AlTaO₄ (aluminum orthotantalate) (P2/c); r2SCAN meta-GGA; theoretical density 7.50 g/cm^3; energy above the convex hull of competing phases 9 meV atom⁻¹; crystal binding energy relative to isolated atoms 7.02 eV atom⁻¹; vs lab value: AlTaO4 (alumotantite, Pbcn): density = 7.47 g/cm³
HfN₂Pa₂Si (Pmmn); r2SCAN meta-GGA; theoretical density 12.31 g/cm^3; energy above the convex hull of competing phases 38 meV atom⁻¹; crystal binding energy relative to isolated atoms 7.00 eV atom⁻¹; total DOS at the Fermi energy 0.48 per eV per atom
YCuSn (P63mc); r²SCAN+rVV10; theoretical density 7.07 g/cm^3; energy above the convex hull of competing phases -73 meV atom⁻¹; crystal binding energy relative to isolated atoms 4.68 eV atom⁻¹; total DOS at the Fermi energy 0.12 per eV per atom
Pb₄ZrTi₃O₁₂ (PZT 25/75) (I4mm); r2SCAN meta-GGA; theoretical density 7.77 g/cm^3; energy above the convex hull of competing phases 17 meV atom⁻¹; crystal binding energy relative to isolated atoms 5.83 eV atom⁻¹
FHfN (P2₁/m); r2SCAN meta-GGA; theoretical density 9.40 g/cm^3; energy above the convex hull of competing phases 16 meV atom⁻¹; crystal binding energy relative to isolated atoms 6.87 eV atom⁻¹
Te₄Zr₅ (I4/m); r2SCAN meta-GGA; theoretical density 7.01 g/cm^3; energy above the convex hull of competing phases -21 meV atom⁻¹; crystal binding energy relative to isolated atoms 5.13 eV atom⁻¹; total DOS at the Fermi energy 0.62 per eV per atom
La₂O₇Y₂ (P3̄m1); r2SCAN meta-GGA; theoretical density 5.73 g/cm^3; energy above the convex hull of competing phases 135 meV atom⁻¹; crystal binding energy relative to isolated atoms 6.61 eV atom⁻¹
Cd₃O₂S₁₄Zn₁₃ (P4̄m2); r2SCAN meta-GGA; theoretical density 4.45 g/cm^3; energy above the convex hull of competing phases 46 meV atom⁻¹; crystal binding energy relative to isolated atoms 3.15 eV atom⁻¹
Ga₃InO₆ (P1̄); r2SCAN meta-GGA; theoretical density 6.13 g/cm^3; energy above the convex hull of competing phases 12 meV atom⁻¹; crystal binding energy relative to isolated atoms 4.81 eV atom⁻¹
NaCl-type scandium monoantimonide; r2SCAN meta-GGA; theoretical density 5.44 g/cm^3; crystal binding energy relative to isolated atoms 4.41 eV atom⁻¹; total DOS at the Fermi energy 0.144 per eV per atom; vs lab value: cohesive energy = 774 kJ/mol, or 4.01 eV per atom (heats of formation)
Cu₂Lu₂OZr₂ (I4/mmm); r2SCAN meta-GGA; theoretical density 8.60 g/cm^3; energy above the convex hull of competing phases 82 meV atom⁻¹; crystal binding energy relative to isolated atoms 5.36 eV atom⁻¹; total DOS at the Fermi energy 0.14 per eV per atom
CsK2YNb2O8 (P3m1); r2SCAN meta-GGA; theoretical density 3.87 g/cm^3; energy above the convex hull of competing phases 50 meV atom⁻¹; crystal binding energy relative to isolated atoms 5.82 eV atom⁻¹